Compound & Symmetry & Method & Principal EFG component Vzz at the Sr site [×10²¹ V/m²] & Sr quadrupolar asymmetry parameter ηQ & Absolute value of the nuclear quadrupole coupling constant of strontium [MHz] & Highest-frequency Sr NQR line [MHz] & Principal EFG component Vzz at the Ge site [×10²¹ V/m²] & Ge quadrupolar asymmetry parameter ηQ \\
\hline
Pd3Sr2Ge2 & C2/m & r2SCAN & -6.62 & 0.59 & 48.8 & 7.90 & -5.69 & 0.36 \\